Calculated properties

1. SiH$_{2}$I$_{2}$* on Si-terminated t-MoSi$_{2}$(112): rev-vdW-DF2 maximum I-Si bond length within the adsorbate 2.47 Å, Si-H bond length of the adsorbed species 1.49 Å